Simulation summary

## monoanion [Ba(C4H4O6)(OH)(H2O)5]⁻ in water solution, distorted dodecahedral, singlet, ligand bound by 2 carboxyl O, protonated at alcohol O ×2; ligand, in any protonation state: L-tartrate
ωB97M-V/SMD//B3LYP-D4 with no outer waters results
ε_HOMO: -9.503 eV
LUMO energy level (E_LUMO, potentially a diffuse state): 0.436 eV
continuum solvation free energy ΔG_solv: -346.4 kJ/mol
dipole moment (origin at the center of mass): 14.64 D

## aqueous [CuI2(H2O)3], square pyramidal, doublet
ωB97M-V/SMD//B3LYP-D4 with no outer waters results
ε_HOMO: -8.371 eV
LUMO energy level (E_LUMO, potentially a diffuse state): -1.778 eV
continuum solvation free energy ΔG_solv: -126.8 kJ/mol
dipole moment: 14.19 D

## [Ti(NH2OH)(H2O)5]3+ cation in aqueous media, octahedral, doublet, ligand bound by 1 O on N, protonated at amine N; ligand, in any protonation state: hydroxylamine
ωB97M-V/SMD//B3LYP-D4 with no outer waters results
ε_HOMO: -9.622 eV
LUMO energy level (E_LUMO, potentially a diffuse state): 0.043 eV
continuum solvation free energy ΔG_solv: -1870.7 kJ/mol
dipole moment (origin at the center of mass): 5.99 D

## aqueous-phase [Au(NO3)2(H2O)2]+, square planar, singlet, ligand bound by 2 O; ligand, in any protonation state: nitrate
ωB97M-V/SMD//B3LYP-D4 with no outer waters results
ε_HOMO: -11.366 eV
LUMO energy level (E_LUMO, potentially a diffuse state): -2.603 eV
continuum solvation free energy ΔG_solv: -409.5 kJ/mol
dipole moment (origin at the center of mass): 17.42 D

## [Ce(C3H2O4)2(H2O)4] dissolved in water, square antiprismatic, singlet, ligand bound by 4 carboxyl O; ligand, in any protonation state: malonate
ωB97M-V/SMD//B3LYP-D4 with no outer waters results
ε_HOMO: -10.102 eV
LUMO energy level (E_LUMO, potentially a diffuse state): -1.999 eV
continuum solvation free energy ΔG_solv: -387.6 kJ/mol
dipole moment: 26.88 D